[r²SCAN+U+rVV10] RbTl2MoBr8 [P2/m]: main component Vzz of the EFG tensor at Mo = 1.08 ×10²¹ V/m², quadrupole asymmetry parameter for molybdenum = 0.74, magnitude of the Mo quadrupole coupling constant = 0.575 MHz, maximum molybdenum nuclear quadrupole resonance (NQR) frequency = 0.159 MHz
[DFT-r2SCAN] lithium metaarsenate [C2/c]: main component Vzz of the EFG tensor at As = -17.6 ×10²¹ V/m², quadrupole asymmetry parameter for arsenic = 0.43, magnitude of the As quadrupole coupling constant = 133 MHz, maximum arsenic nuclear quadrupole resonance (NQR) frequency = 68.4 MHz
[r²SCAN+rVV10] Rb2S3Sn [P-1]: main component Vzz of the EFG tensor at Sn = -14.5 ×10²¹ V/m², quadrupole asymmetry parameter for tin = 0.92
[r²SCAN+U] Al3CrNa4O28P8 [P1]: main component Vzz of the EFG tensor at Cr = -0.92 ×10²¹ V/m², quadrupole asymmetry parameter for chromium = 0.66, magnitude of the Cr quadrupole coupling constant = 3.35 MHz, maximum chromium nuclear quadrupole resonance (NQR) frequency = 1.79 MHz